Simulation summary

1. Eu<sub>2</sub>O<sub>3</sub> [R-3c]: the free ion's multiplets theoretical free-ion effective moment per f ion at 300 K 3.1 Bohr magnetons
2. Mn<sub>2</sub>ZnP<sub>2</sub> [P4<sub>2</sub>/nmc], transition: Néel: r2SCAN fit to orders Weiss temperature θ from a fit to spin-configuration energies -2300 K, width of the magnon spectrum from mapping the energies of magnetic orders onto a spin model 207 meV, spin-wave speed c from a spin model fitted to the energies of magnetic orderings 58.8 km s⁻¹